{"compound": "H-elimination step cyclo[C(CH3)(O)CHCCHCH]* → cyclo[C(CH3)(O)CHCCCH]* + H* on an Rh(100) slab", "method": "harmonic transition-state theory on r2SCAN+rVV10//rev-vdW-DF2", "remark": "the same calculation in rev-vdW-DF2 missed its lab check on barriers", "log10(k_1/s⁻¹), forward step, T = 200 °C": 8.2, "log10(k_1/s⁻¹), forward step, T = 300 °C": 9.1, "log10(k_1/s⁻¹), forward step, T = 400 °C": 9.8, "300 °C reverse rate constant per site at unit coverages, log10(k/s⁻¹)": 8.5}
{"compound": "tetragonal (P42/nmc) Hf0.5Zr0.5O2 with La on 6.25% of the cation sites and W on 3.12% of the cation sites", "system": "stress-free, one quasi-random Zr15Hf14La2WO64 cell", "method": "r2SCAN+rVV10", "effective coordination number of W": 4.7, "average first-shell bond length of W [Å]": 1.863, "effective coordination number of O": 3.2, "average first-shell bond length of O [Å]": 2.139}
{"compound": "reaction of Ti(OH)3Br with H2O to form Ti(OH)4 and HBr in the gas phase", "method": "ωB97X-D3(BJ)", "reaction entropy ΔS_r (298 K, 1 bar) [J/(mol K)]": -4.5, "zero-point energy difference (products minus reactants) [kJ/mol]": -8.9}
{"compound": "first TS of the aqueous Zr(OH)2F-OZr(OH)3 + HF reaction (Zr-O bond breaking, cluster model of ZrO2)", "system": "3 further explicit waters, etchant at 1 mol/L, a path on which the metal first binds the new group; at this point: Zr-F forms", "method": "B3LYP-D4/C-PCM", "length of the Zr–O bond to the leaving group [Å]": 1.961, "imaginary frequency magnitude [cm⁻¹]": 85, "internuclear distance of the nascent Zr–F bond [Å]": 3.096, "∠(forming bond, bond to LG) [°]": 81}
{"compound": "O interstitial at SiO2/4H-SiC interfaces on the two polar faces", "system": "7.2 Å into 4H-SiC from interface 1, Si face (0001) of 4H-SiC against SiO2, bonded to 1 C + 2 Si at charge +2 and to 4 Si at charge -2", "method": "hybrid DFT (HSE06)", "remark": "one site in one model; its depth differs with its charge; this method missed its lab check", "spacing of the (q/q−1) and (q+1/q) charge transition levels, U_eff = ε(q/q−1) − ε(q+1/q), at q = +1 [eV]": 0.44, "spacing of the (q/q−1) and (q+1/q) charge transition levels, U_eff = ε(q/q−1) − ε(q+1/q), at q = 0 [eV]": 3.88}
{"compound": "H at an O vacancy site in amorphous In Si oxide with In and Si in the atomic ratio 5:1", "system": "-1 charge state, H–In and H–Si bond lengths 1.77 and 1.81 Å, shortest H···O distance 2.38 Å", "method": "DFT (r2SCAN)", "remark": "a learned potential made the glass; this method's wavenumbers just missed their lab check", "ω_max of H (harmonic) [cm⁻¹]": 1620, "Bader charge on H [e]": -0.47}
{"compound": "MgZnO2, Pmc2₁ phase, with 3.12% of O replaced by F (1.3 × 10^21 cm^-3)", "system": "ordered alloy, periodic array of neutral dopants, site beside 2 Mg and 2 Zn, at the undoped r2SCAN lattice, site symmetry m, no spin-orbit coupling", "method": "TASK on r2SCAN geometries", "remark": "the same calculation in HSE06 missed its lab check; another form is close in energy, and other methods may prefer it", "Fermi level relative to the valence band maximum [eV]": 4.633, "blue shift of the absorption edge [eV]": 0.866, "electron optical mass [m_e]": 0.526, "intraband plasma frequency [eV]": 1.86}
{"compound": "CH2CHCH2O(a) → CH2CHCH2(a) + O(a) on the Ni(111) facet", "method": "optB88-vdW//rev-vdW-DF2", "remark": "not checked against measurements", "reaction energy relative to isolated adsorbed species, without coadsorbate interactions [eV]": -0.60}
{"compound": "amorphous GeSe", "system": "reaction Ge-Ge + CH3OH → Ge-OCH3 + H-Ge of one molecule with one Ge-Ge bond, at one 2.6 Å bond picked as typical, with the attacked Ge bonded to 3 Se and 1 Ge, and the leaving Ge to 2 Se and 1 Ge at angles of 94° and 103° to the bond", "method": "transition-state theory on r2SCAN+rVV10", "remark": "not checked against measurements; a learned potential made the glass; may be several orders of magnitude too high; the attacked bond doesn't fully break; no tunnelling or back reaction", "log10 rate coefficient (s⁻¹, molecule already at the bond, 25 °C)": -18.8, "log10(r/s⁻¹) for the per-bond rate r at 25 °C and an equilibrium gas pressure of 1 bar": -30.8}
{"compound": "(CH3)3CNH2* → CH3C(CH2)(CH3)NH2* + H* on EtCp-precovered Ir(111) (1.9 EtCp/nm²)", "system": "simulation cell of 1.61 nm² in the surface plane", "method": "r2SCAN+rVV10//rev-vdW-DF2", "remark": "the same calculation in rev-vdW-DF2 missed its lab check on clean surfaces' barriers; any barrier to entering the layer is left out", "E_a,app (from the gas-phase reactant) [eV]": -0.68}
{"compound": "amorphous mixed oxide of indium, gallium and zinc in the atomic proportions 5:1:6", "system": "O atom (bonded to 2 In and 2 Zn; 3.26 Å from the defect) at an O vacancy (charge 0; the missing O was bonded to 1 In and 2 Zn; nearest metals In at 1.3 Å, Zn at 1.7 Å, Zn at 2.7 Å, Zn at 2.8 Å and Zn at 3.2 Å)", "method": "DFT (r2SCAN)", "remark": "not checked against measurements; a learned potential made the glass; includes a lasting rearrangement of the glass; with the core hole its sign may differ", "O 1s binding energy shift in the initial-state approximation, relative to the O mean in the pristine film [eV]": -0.07, "initial-state ΔBE(O 1s) vs. the same atom without the defect [eV]": -0.11}
{"compound": "interstitial oxygen near the interface between amorphous HfO2 and monolayer MoS2", "system": "interface 1, depth 5.5 Å into a-HfO2, CN(Hf) = 1 and CN(O) = 1 for charge +1, CN(Hf) = 3 for charge -2", "method": "HSE06+D3(BJ)", "remark": "one site in one model; the defect moves or rebonds away from this site; its depth differs with its charge; this method missed its lab check", "a_iso (17O, atom with the most spin, q = -1) [MHz]": -61.7}
{"compound": "Br at the Cu/β-Si3N4 coincidence phase boundary, (111) plane of Cu against (0001) plane of β-Si3N4", "system": "one impurity atom per 0.50 nm², near-coincidence match of 9:1 surface cells, in-plane rotation 0°, misfit accommodated by straining Si3N4 -0.3% and -0.3%", "method": "DFT (PBEsol)", "remark": "the same calculation in r2SCAN missed its lab check; an idealized interface, with no sites tried inside the Si3N4; the conductor would break within itself first; the fracture surfaces are metastable", "ΔW_sep per solute atom (Rice-Wang), solute on the Cu fracture surface, negative for embrittlement [eV]": -2.96}
{"compound": "zinc-blende Si0.5Ge0.5", "system": "vanadium interstitial, an ordered alloy, charge +1, spin 2, about Td symmetry, nucleus: Ge with 4 Si at 2.40 Å, 6.21 Å from the atom with the most spin, mean of 24 alike", "method": "hybrid DFT (HSE06)", "remark": "the ground state is unsure; a mean over unlike nuclei or directions", "Voronoi atomic spin population ρ [electrons]": 0.004, "p-projected spin magnetization within the atom's PAW sphere [electrons]": 0.001}
{"compound": "Hf(NMe2)4 adsorbed on hydroxylated monoclinic ZrO2(-111), with 2.3 terminal OH, 2.3 bridging OH and 2.3 H2O per nm²", "system": "molecular adsorption, coverage 0.75 nm⁻²", "method": "r2SCAN+rVV10", "remark": "not checked against measurements; partly dissociated, with a bond stretched by over 18%; at best metastable, as a reacted form is lower in r2SCAN+rVV10; a bond of the surface opens", "adsorption energy E_ads (negative = exothermic) [eV]": -1.77}
{"compound": "CH4 adsorbed on Si-terminated MnP-type RhSi(011) (axes b < a < c) precovered with 8.8 CH3 per nm²", "system": "simulation cell of 1.58 nm² in the surface plane", "method": "RPBE//rev-vdW-DF2", "remark": "the same calculation in rev-vdW-DF2 missed its lab check on clean surfaces; the layer rearranges into a lower form than its reference; the search may have missed a lower arrangement of the layer", "E_ads (negative if bound) [eV]": 0.06, "E_ads − E_ads(clean surface), positive if weaker [eV]": -0.03}